Computed values

compound  symmetry  system  functional  mean distance to the nearest neighbour [Å]  distance between the film's outermost nuclei [Å]  shortest distance between two atoms [Å]
GeN2OTi  Cc  (010) slab, t_film = 6.0 Å  HSE  1.760  5.589  1.720